Computed values

compound & symmetry & case & functional & remark & ionization potential (IP) [eV] \\
\hline
BeGeSb$_2$ (001) & I-42d & terminated by a half-occupied layer of Sb, with BeGe beneath, from the bulk band edges & r2SCAN+rVV10 & - & 4.53 \\
HfBa$_4$O$_6$ (01-12) & R-3c & O-terminated, with Ba and HfO beneath, from the bulk band edges & r²SCAN & - & 4.57 \\
CuNiO2 & C2/m & (110) surface, ending in O over CuNi, from the bulk band edges & HSE & - & 7.62 \\
Zn$_2$La$_2$O$_5$ (010) & Pnma & O-terminated, with La beneath, from the bulk band edges & r²SCAN & - & 3.12 \\
Sm2SCl4 & C2/c & (110) surface, ending in Cl over SmCl2, from the bulk band edges & r²SCAN & 4f levels left out & 6.66 \\
NiSb$_2$F$_8$ (001) & C2/c & F-terminated, with F beneath, from the bulk band edges & r2SCAN+U & - & 8.08 \\
Be$_2$Si$_2$As$_3$P (110) & C2 & terminated by a half-occupied layer of As, with Be beneath, from the bulk band edges & HSE & - & 5.20 \\
C12H12HoNaO12 & C2221 & (021) surface, ending in HO (out of CHO2) over O, half a plane of O, CO (out of CHO2) and C2H2, from the bulk band edges & r2SCAN+rVV10 & 4f levels left out & 7.10 \\